DFT (LDA) predicts that Sc$_3$As$_2$S [Immm] ((100) biaxial strain, ε = -2%) (remark: doubtful: the average over energy may be far from the value at the Fermi level itself, and can even change the other way) has a density of states within about 0.2 eV of the Fermi level of 0.288 states/eV per atom.

DFT-PBEsol predicts that ordered Sr$_{0.5}$Ca$_{0.5}$YAu$_2$Zn$_2$ [C2/m] ((001) biaxial strain, ε = -1.2%) (remark: without LO-TO splitting) has a highest zone-center phonon frequency of 196 cm-1.

rev-vdW-DF2 gives InPt$_2$Si$_2$ [C2/m] a formation energy of -0.43 eV/atom.

LDA (VWN) predicts that AuIn [P6$_3$/mmc] has a density of states within about 0.2 eV of the Fermi level of 0.424 states/eV per atom and a mean Fermi velocity of 9.942 10⁵ m/s.

DFT-PBEsol predicts that LaCdSi$_2$ [P$\bar{3}$m1] has a theoretical band gap of 0.00 eV.

HISS+SOC predicts that Na2CaHfTe4 [P2/m] (-2.4% biaxial strain in the (001) plane, other dimensions held) has a theoretical band gap of 0.70 eV.

DFT (LDA) gives TaAu$_3$ [P4/mmm] a volume of 16.7 Å³/atom.

PET-OMat-S (machine-learned potential) gives YTi$_5$Al$_4$ [P4/mmm] (remark: without LO-TO splitting) a highest zone-center phonon frequency of 307 cm-1.